First-principles data

reaction Mo(N(CH3)2)4* → Mo(N(CH3)2)3* + N(CH3)2* on Si-terminated tetragonal MoSi2(112) precovered with 3.6 N(CH3)2 per nm², A = 1.65 nm² by rev-vdW-DF2 -> transition-state Mo–N bond length for the bond being broken 2.81 Å, ν‡ (magnitude of the imaginary frequency, fixed slab) 54 1/cm, net Bader charge of the adsorbate at the transition state -0.32 e, zero-point energy correction to the forward activation energy -0.03 eV